compound & symmetry & system & method & remark & result \\
\hline
Au$_{2}$NiSn$_{3}$ & No. 167 & - & DFT (PBEsol) & - & average DOS within approximately ±0.4 eV of the Fermi level 0.422 states/eV per atom \\
MgCo$_{6}$Ge$_{6}$ & No. 191 & - & DFT (PBEsol) & - & average DOS within approximately ±0.4 eV of the Fermi level 0.564 states/eV per atom \\
MgCoO$_{2}$ & No. 47 & +2% biaxial (100) strain at constant perpendicular cell length & DFT-LDA & doubtful & average DOS within approximately ±0.4 eV of the Fermi level 0.732 states/eV per atom \\
Ca5Si3 & I4/mcm & - & DFT (PBEsol) & doubtful & average DOS within approximately ±0.4 eV of the Fermi level 0.427 states/eV per atom \\
TaMo$_{3}$S$_{5}$Te$_{3}$ & No. 6 & under uniaxial strain of +0.8% in the [100] direction & r²SCAN+D3(BJ) & - & average DOS within approximately ±0.4 eV of the Fermi level 0.285 states/eV per atom \\
HfMoO$_{4}$ & No. 14 & - & DFT (PBEsol) & - & average DOS within approximately ±0.4 eV of the Fermi level 0.313 states/eV per atom; spin polarization near the Fermi level 62.92 %; maximum spin magnetic moment on a single atom 1.623 μB \\
WNb$_{3}$S$_{8}$ & No. 187 & (0001) biaxial strain, ε = +2% & DFT (r2SCAN) & doubtful & average DOS within approximately ±0.4 eV of the Fermi level 0.510 states/eV per atom \\
Au$_{6}$AsPO$_{8}$ & No. 195 & - & vdW-DF & doubtful & average DOS within approximately ±0.4 eV of the Fermi level 0.279 states/eV per atom \\